First-principles data

When an In atom (bonded to 5 O; to 6 O without the defect; 3.33 Å from the defect) at an O vacancy holding one H (charge +1; as H on metal; the missing O was bonded to 2 In and 1 Zn; nearest metals In at 1.9 Å, In at 2.0 Å, In at 3.2 Å, Zn at 3.4 Å and In at 3.4 Å) in InGaZnO₄ in a low-density amorphous state at 5.53 g/cm³ is calculated with HSE06 on r²SCAN geometries (remark: such values missed their lab check, which had only other elements; a learned potential made the glass; includes a lasting rearrangement of the glass), the nuclear quadrupole interaction constant C_Q(¹¹⁵In) is -116 MHz.